Crystal; Space group; Case; Functional; Remark; Result; experiment
Pbcn HfO2 (100) slab in vacuum (6 cation layers); -; indexing cell 4.9 Å × 5.7 Å × 5.2 Å, H2O uptake of 2 per 30 Å² per side; r²SCAN on r²SCAN+rVV10 geometries; the same calculation in r2SCAN+rVV10 missed its lab check; "surface energy (mean of both faces, relative to the crystal and free H2O at 0 K) -0.08 J/m²; energy change from the bare film (per H2O taken up, negative if favorable) -2.036 eV"; -
unsupported ultrathin film of rutile-phase TiO2 (P42/mnm) consisting of 4 cation planes parallel to (110); -; 2×1 cell, with 2 × (O replaced by 2 F) on each face per 38 Å² cell; one-shot HSE06 on r²SCAN+rVV10 orbitals and geometries; not checked against measurements; "surface energy (mean of both faces, relative to the crystal and free HF and H2O at 0 K) -0.47 J/m²; energy change from the bare film (per O replaced by 2 F, taking up HF and giving off H2O, negative if favorable) -1.119 eV; change in ionisation energy from the bare film (from the bulk band edge, mean of both faces) 1.36 eV"; -
substrate-free ZrO2 film 5 cation layers thick, cut parallel to the (-111) plane of the monoclinic P21/c crystal; -; 1 × (O → 2 F) per face per cell, cell area 44 Å²; r²SCAN on r²SCAN+rVV10 geometries; not checked against measurements; "surface energy (mean of both faces, relative to the crystal and free HF and H2O at 0 K) 0.27 J/m²; energy relative to the bulk monoclinic (P21/c) phase and free HF and H2O at 0 K 73.4 meV per cation; energy change from the bare film (per O replaced by 2 F, taking up HF and giving off H2O, negative if favorable) -2.424 eV; magnitude of the difference between its faces' vacuum levels 0.00 eV"; -
NbAl3; I4/mmm; (103) surface, outer planes as cut: Al/Al/Al/Nb at depths of 0.0/0.6/1.2/1.7 Å, axes: 3.8 × 3.8 × 8.6 Å; optB88-vdW//rev-vdW-DF2; not checked against measurements; surface energy (at mid-range chemical potentials) 1.70 J/m²; -
unsupported (01-12) slab of corundum-type α-Al2O3 (space group R-3c) containing 8 cation layers; -; indexing cell 4.8 Å × 4.8 Å × 13.0 Å, H2O uptake of 3 per 24 Å² per side; r²SCAN+rVV10; this method missed its lab check; "surface energy (mean of both faces, relative to the crystal and free H2O at 0 K) -0.68 J/m²; energy change from the bare film (per H2O taken up, negative if favorable) -1.449 eV"; -
PtAl2 intermetallic; Fm-3m; (100) face, outer planes as cut: Pt/Al2/Pt/Al2 at depths of 0.0/1.5/3.0/4.4 Å; optB88-vdW//rev-vdW-DF2; not checked against measurements; surface energy (at mid-range chemical potentials) 1.98 J/m²; -
freestanding Hf0.5Zr0.5O2 membrane with (001) faces and 6 cation layers, derived from the tetragonal P42/nmc polymorph; -; bare 1×2 slab, Hf and Zr on alternating cation planes, indices based on a 3.6 × 3.6 × 5.2 Å unit cell; HSE06 on r²SCAN+rVV10 geometries; "not checked against measurements; it may have no barrier to the lower form; only metastable"; "surface energy (mean of both faces) 1.30 J/m²; energy relative to the bulk monoclinic (P21/c) phase 470.5 meV per cation; magnitude of the difference between its faces' vacuum levels 0.00 eV"; -
TiSi2 (titanium silicide); Fddd; (010) face, outer planes as cut: Si/Si/Ti/Si at depths of 0.0/0.6/1.4/2.1 Å, axes: 4.8 × 8.3 × 8.5 Å; rev-vdW-DF2; not checked against measurements; "surface energy (at mid-range chemical potentials) 2.08 J/m²; surface energy (Si-poor limit) 2.11 J/m²; surface energy (Si-rich limit) 2.04 J/m²"; -
VSi2 (vanadium silicide); P6222; (11-22) face, outer planes as cut: VSi2/VSi2/VSi/Si at depths of 0.0/0.3/1.5/1.6 Å; RPBE//rev-vdW-DF2; not checked against measurements; surface energy 1.99 J/m²; -
Ni2Si; Pnma; (001) surface, outer planes as cut: Ni/Si/Ni/Ni at depths of 0.0/0.6/1.0/1.9 Å, axes: 5.0 × 3.7 × 7.0 Å; optB88-vdW//rev-vdW-DF2; not checked against measurements; surface energy 2.04 J/m²; -
Ni2Al3 intermetallic; P-3m1; (11-21) face, outer planes as cut: Al/Ni/Al/Ni at depths of 0.0/0.4/0.7/0.9 Å, axes: 4.0 × 4.0 × 4.9 Å; rev-vdW-DF2; not checked against measurements; surface energy 2.17 J/m²; -
unsupported (0001) nanosheet of 6 cation layers taken from the wurtzite polymorph of GaN (P6_3mc); -; 3 each of F⁻ and H⁺ adsorbed on the positive and negative surfaces, respectively, per 2×2 cell of 35 Å²; r²SCAN+rVV10; not checked against measurements; "surface energy (mean of both faces, relative to the crystal and free HF at 0 K) 0.25 J/m²; energy relative to the bulk wurtzite (P63mc) phase and free HF at 0 K 46.2 meV per cation; energy change from the bare film (per pair of charges put on the faces, taking up HF, negative if favorable) -4.756 eV"; -
unsupported ultrathin film of rutile-phase GeO2 (P42/mnm) consisting of 6 cation planes parallel to (101); -; 2×1 surface unit cell, area 46 Å², H2O adsorbed on both sides, 5 on each; PBEsol on r²SCAN+rVV10 geometries; the same calculation in r2SCAN+rVV10 missed its lab check; "surface energy (mean of both faces, relative to the crystal and free H2O at 0 K) -0.79 J/m²; energy change from the bare film (per H2O taken up, negative if favorable) -1.386 eV"; -
Ag; Fm-3m; (110) surface, unreconstructed; PBEsol; not checked against measurements; surface energy 1.18 J/m²; Ag (Fm-3m): mean surface energy = 1.14 J/m² (crystal-vapor)
unsupported (10-10) nanosheet of 8 cation layers taken from the wurtzite polymorph of ZnO (P6_3mc); -; zero adsorbate coverage; r²SCAN on r²SCAN+rVV10 geometries; not checked against measurements; "surface energy (mean of both faces) 1.11 J/m²; energy relative to the bulk wurtzite (P63mc) phase 146.1 meV per cation; magnitude of the difference between its faces' vacuum levels 0.00 eV"; -
CuAl intermetallic; C2/m; (201) face, outer planes as cut: AlCu/Al/Cu2/Cu at depths of 0.0/0.1/0.7/0.8 Å, axes: 12.1 × 4.1 × 6.9 Å; r²SCAN+rVV10//rev-vdW-DF2; not checked against measurements; surface energy (at mid-range chemical potentials) 1.67 J/m²; -
MoSi2 (molybdenum silicide); I4/mmm; (102) face, outer planes as cut: Si/Mo/Si/Si at depths of 0.0/0.4/0.9/1.2 Å, axes: 3.2 × 3.2 × 7.9 Å; RPBE//rev-vdW-DF2; not checked against measurements; surface energy 2.12 J/m²; -
RuAl intermetallic; Pm-3m; (6 -1 1) free surface, unreconstructed, vicinal to Al-ended (100), second lowest-energy edge termination in PBEsol at midway chemical potentials, whose least coordinated atom is Al with 4 neighbours, with 1 more Al atom per period than the crystal and its terraces would have; r²SCAN+rVV10 on rescaled PBEsol geometries; not checked against measurements; surface energy (chemical potentials midway between the pure elements' limits) 2.09 J/m²; -
WSi2 (tungsten silicide); -; (3 2 -1) free surface, C11b structure, unreconstructed, vicinal to (110), lowest-energy edge termination in PBEsol at midway chemical potentials, whose least coordinated atom is Si with 5 neighbours, stoichiometric; RPBE on rescaled PBEsol geometries; not checked against measurements; surface energy 2.17 J/m²; -
free-standing (01-11) film of 6 cation layers cut from hexagonal (P-3m1) La2O3; -; lattice allowed to relax in the film plane, areas evaluated as cut, nothing adsorbed, axes of the 3.9 × 3.9 × 6.1 Å cell; one-shot HSE06 on r²SCAN+rVV10 orbitals and geometries; not checked against measurements; "surface energy (mean of both faces) 0.65 J/m²; energy relative to the bulk hexagonal (P-3m1) phase 185.2 meV per cation"; -
substrate-free (-201) film of beta-Ga2O3 (C2/m) made up of 6 cationic layers; -; orientation referred to a 12.2 Å × 3.0 Å × 5.8 Å cell, 2×1 periodic cell, after adsorption of 2 H2O per 45 Å² on each face; r²SCAN on r²SCAN+rVV10 geometries; the same calculation in r2SCAN+rVV10 missed its lab check; "surface energy (mean of both faces, relative to the crystal and free H2O at 0 K) -0.01 J/m²; energy change from the bare film (per H2O taken up, negative if favorable) -1.527 eV"; -